First-principles data

According to harmonic transition-state theory on r²SCAN+rVV10//rev-vdW-DF2, AlH3_ad → AlH2_ad + H_ad on Al-terminated γ-TiAl (110) (remark: the same calculation in rev-vdW-DF2 missed its lab check on barriers; the slab's lower magnetic state isn't used) has a log10(k_f/s⁻¹) at 200 °C of 12.6, a log10(k_f/s⁻¹) at 300 °C of 12.6, a log10(k_f/s⁻¹) at 400 °C of 12.6, a log10 of the backward rate constant in site⁻¹ s⁻¹ at 300 °C and unit coverages of 8.6 and a log10 γ at 300 °C, γ = reaction probability per gas-surface collision of 0.0.
According to harmonic transition-state theory on r²SCAN+rVV10//rev-vdW-DF2, the reaction Ni(EtCp)* → Ni(cyclo[C(CHCH3)CHCHCHCH])* + H* on Si-terminated NiSi2(111) (remark: the same calculation in rev-vdW-DF2 missed its lab check on barriers) has a log10(k_f/s⁻¹) at 200 °C of 4.4, a log10(k_f/s⁻¹) at 300 °C of 6.0 and a log10(k_f/s⁻¹) at 400 °C of 7.2.
According to harmonic transition-state theory on optB88-vdW//rev-vdW-DF2, the dissociation step *CH3CH(CH3)NCCHNC(CH3)CH3 → *CH3CH(CH3)NCCHN + *CH3CCH3 on the (100) facet of CoSi terminated by both Co and Si (remark: the same calculation in rev-vdW-DF2 missed its lab check on barriers) has a log10(k_f/s⁻¹) at 200 °C of 2.8, a log10(k_f/s⁻¹) at 300 °C of 4.8, a log10(k_f/s⁻¹) at 400 °C of 6.2, a log10 of the backward rate constant in site⁻¹ s⁻¹ at 300 °C and unit coverages of 5.4 and a log10 γ at 300 °C, γ = reaction probability per gas-surface collision of 0.0.
At the harmonic transition-state theory on RPBE//rev-vdW-DF2 level, the reaction Al(Me-amd)I* → AlI* + Me-amd* on Al-terminated θ-CuAl2(001) (Me-amd: N,N'-dimethylacetamidinate) shows a log10(k_f/s⁻¹) at 200 °C of 11.2, a log10(k_f/s⁻¹) at 300 °C of 11.7, a log10(k_f/s⁻¹) at 400 °C of 12.1 and a log10 of the backward rate constant in site⁻¹ s⁻¹ at 300 °C and unit coverages of 8.8.
According to harmonic transition-state theory on optB88-vdW//rev-vdW-DF2, the elementary step H2* → 2H* on Mo(321) with a Si precoverage of 16.2 × 10¹⁴ atoms/cm² (simulation cell of 1.11 nm² in the surface plane) (remark: the same calculation in rev-vdW-DF2 missed its lab check on clean surfaces' barriers) has a log10(k_f/s⁻¹) at 200 °C of 2.6, a log10(k_f/s⁻¹) at 300 °C of 3.8, a log10(k_f/s⁻¹) at 400 °C of 4.6, a log10 of the backward rate constant in site⁻¹ s⁻¹ at 300 °C and unit coverages of 4.7 and a log10 γ at 300 °C, γ = reaction probability per gas-surface collision of -7.6.
According to harmonic transition-state theory on RPBE//rev-vdW-DF2, W(C2H5)F* → W(C2H5)* + F* on W(110) has a log10(k_f/s⁻¹) at 200 °C of -0.5, a log10(k_f/s⁻¹) at 300 °C of 1.7, a log10(k_f/s⁻¹) at 400 °C of 3.4 and a log10 of the backward rate constant in site⁻¹ s⁻¹ at 300 °C and unit coverages of 10.9.
At the harmonic transition-state theory on rev-vdW-DF2 level, the reaction SiFI(a) → SiF(a) + I(a) on IrSi(011), Si termination, b < a < c axis convention (remark: this method missed its lab check on barriers; the saddle has no imaginary mode on a rigid slab) shows a log10(k_f/s⁻¹) at 200 °C of 7.5, a log10(k_f/s⁻¹) at 300 °C of 8.4, a log10(k_f/s⁻¹) at 400 °C of 9.0 and a log10 of the backward rate constant in site⁻¹ s⁻¹ at 300 °C and unit coverages of 9.1.
According to harmonic transition-state theory on r²SCAN+rVV10//rev-vdW-DF2, the reaction RuCp2* → Ru(cyclo[CCHCHCHCH])(Cp)* + H* on Al-terminated RuAl(100) precovered with 22.3 Ru per nm² (simulation cell of 1.61 nm² in the surface plane) (remark: the same calculation in rev-vdW-DF2 missed its lab check on clean surfaces' barriers; may include the slab's own magnetism; it may split as it lands; the barrier may be far too high, as the path may not begin at the reactant's lowest pose; the program warned about an electronic state; the search may have missed a lower arrangement of the layer; may be too fast, as any rise to the separated fragments isn't counted) has a log10(k_f/s⁻¹) at 200 °C of -1.1, a log10(k_f/s⁻¹) at 300 °C of 1.3 and a log10(k_f/s⁻¹) at 400 °C of 3.0.